Computed values

Q: What does HSE06 + SOC give for the junction between Zn0.1875Cd0.8125Te and MgTe grown on Zn0.5Cd0.5Te(001)?
A: The conduction band offset ΔEc (positive if lower in Zn0.1875Cd0.8125Te) is 0.959 eV, the valence band offset ΔEv (positive if lower in MgTe) is 0.733 eV, the calculated bandgap of Zn0.1875Cd0.8125Te is 1.33 eV and the calculated bandgap of MgTe is 3.02 eV.

Task: estimate the r²SCAN+rVV10 result for hexagonal YSi2 (10-11) on a tetragonal TaO2 (100) substrate.
Answer: interface separation energy 1.14 J m-2, minimum distance across the interface d_min 1.68 Å and work function difference (YSi2 minus TaO2) -0.246 eV